non-crystalline InGaZnO<sub>4</sub> formed by cooling at 270 kelvin per picosecond, Zn atom (bonded to 4 O; 2.83 Å from the defect) at interstitial H (charge +1; as a hydroxyl; nearest metals Zn at 2.3 Å, In at 2.5 Å, Zn at 2.8 Å, In at 2.9 Å and Zn at 3.1 Å) / HSE06 on r2SCAN geometries (remark: such values missed their lab check; a learned potential made the glass) / ⁶⁷Zn quadrupole coupling constant (C_Q): 26.8 MHz